DFT results

crystal  symmetry  case  method  remark  γ_surf [J m⁻²]
Ba2Pt3  Cmce  (110) surface, 7.3 Å film  AM05  doubtful: it includes the strain energy of another functional's geometry  1.16